First-principles data

compound	system	theory	remark	isotropic ¹¹⁵In hyperfine coupling [MHz]	principal ¹¹⁵In hyperfine value (smallest in size) [MHz]	principal ¹¹⁵In hyperfine value (middle in size) [MHz]	principal ¹¹⁵In hyperfine value (largest in size) [MHz]
amorphous indium gallium zinc oxide with an atomic ratio of In:Ga:Zn = 1:4:1	In atom (neighbours O at 2.07, 2.09, 2.16, 2.20 and 2.38 Å; nearest metal Ga at 3.03 Å; 4.32 Å from the defect) at an O vacancy holding one H (charge 0; as H on metal; the missing O was bonded to 1 In and 2 Ga; nearest metals Ga at 1.7 Å, Ga at 2.1 Å, In at 3.0 Å, Ga at 3.2 Å and Ga at 3.3 Å)	HSE06 on r2SCAN geometries	not checked against measurements; a learned potential made the glass; it may ionize in a larger cell; this method's Ga and In couplings were 30 to 70% too small in two measured radicals; the isotropic part lacks core polarization; this form is never the stable one in HSE06	99.0	96.0	98.0	103